{"compound": "Na3PO4", "space_group": "Pmn21", "system": "window: 50 350", "method": "r2SCAN meta-GGA", "strength of the strongest infrared line between 50 and 350 cm⁻¹ [km/mol per formula unit]": 110, "strength per volume of all the infrared lines between 50 and 350 cm⁻¹ [km/mol per Å³]": 6.54, "share of the strongest infrared line between 50 and 350 cm⁻¹ in the strength of all [%]": 4, "highest vibration at Γ, without the longitudinal shift [cm⁻¹]": 1041}